DFT results

When CuInAl₃GaO₈ in R3m is calculated with PBEsol0, the V/N is 9.9 Å3/atom.
When Sc2Ge2S7 in C2/m is calculated with r²SCAN, the mh* (harmonic average over directions) is 0.623 m0.
We ran GW (G₀W₀@r2SCAN) on ScGa₂AlN₄ (scandium gallium aluminum nitride) in Cmmm (+3% biaxial strain in the (010) plane, other dimensions held) and found that its calculated energy gap is 1.10 eV.
When Nb₅TaC₃N₃ in P3m1 is calculated with HSE06, the V/N is 10.7 Å3/atom.
We ran PET-OMAD-S (machine-learned potential) on HgCdSe₂ (mercury cadmium selenide) in P3m1 and found that its formation energy is -0.38 eV atom⁻¹.
When Ta₂Nb₃N₅ (tantalum niobium nitride) in P6̄m2 is calculated with PBEsol, the lowest zone-centre optic mode frequency (negative when imaginary) is 103.7 cm⁻¹.
We ran LDA on TiVGeSi₃ in C2 and found that its DOS within ~0.2 eV of EF is 0.342 states/eV per atom.
We ran PET-MAD-S 1.6 (machine-learned potential) on Li₂AgPO₄ in I4̄2m and found that its V/N is 10.8 Å3/atom.
We ran rev-vdW-DF2 on Hf₂SiS₆ in P3̄1m and found that its calculated energy gap is 0.26 eV.
When intermetallic La₄Zr in R3̄m (at 2 GPa) is calculated with optB88-vdW, the V/N is 32.5 Å3/atom.
When CsScS₂ (cesium scandium sulfide) in P6₃/mmc is calculated with vdW-DF3-opt2, the lowest zone-centre optic mode frequency (negative when imaginary) is 50.74 cm⁻¹.
We ran PBEsol on intermetallic MgYAlSn₂ in P3m1 and found that its elastic modulus C33 is 89.52 GPa, its elastic modulus C44 is 32.08 GPa, its Poisson's ratio (Voigt–Reuss–Hill average) is 0.283, its speed of sound (longitudinal, polycrystalline) is 4.415 km/s, its transverse wave speed cT in a polycrystalline solid is 2.427 km/s and its Debye temperature from elastic constants is 273.6 K.
We ran optB88-vdW on W3Ir in Pm-3n and found that its DOS within ~0.2 eV of EF is 1.020 states/eV per atom, its modulus of rigidity (Hill average) is 124.7 GPa, its aggregate Young's modulus Y (VRH) is 330.7 GPa, its elastic modulus C11 is 589.4 GPa, its elastic modulus C12 is 181.8 GPa and its elastic modulus C44 is 88.71 GPa.
When intermetallic ZrTiMoPd in F4̄3m (on the lattice of ZrTiMoCu) is calculated with HISS, the DOS within ~0.2 eV of EF is 0.319 states/eV per atom and the mean magnitude of the group velocity on the Fermi surface is 4.782 10⁵ m/s.
We ran PBEsol on Sc2Rh3In2 in R-3m and found that its elastic modulus C33 is 211.7 GPa, its elastic modulus C44 is 38.27 GPa, its Poisson's ratio (Voigt–Reuss–Hill average) is 0.344, its speed of sound (longitudinal, polycrystalline) is 4.764 km/s, its transverse wave speed cT in a polycrystalline solid is 2.321 km/s and its Debye temperature from elastic constants is 296.9 K.
When NbMoSeTe₃ in P3m1 is calculated with optB88-vdW, the DOS within ~0.2 eV of EF is 0.627 states/eV per atom.